Calculated properties

1. GeO4Ti in Cmmm, (010)-oriented surface, d_slab = 16.3 Å: HSE06 hybrid DFT ionization energy 8.75 eV
2. Ga2STe, ultrathin sheet: PBE+D4 (remark: doubtful) ionization energy 5.63 eV
3. lanthanum yttrium oxide (LaYO3) in P3m1, (11-20)-oriented surface, d_slab = 7.6 Å: DFT (PBEsol) ionization energy 4.23 eV
4. cesium iodide (CsI3) in Pnma, (001)-oriented surface, d_slab = 15.1 Å: DFT (PBEsol) ionization energy 5.94 eV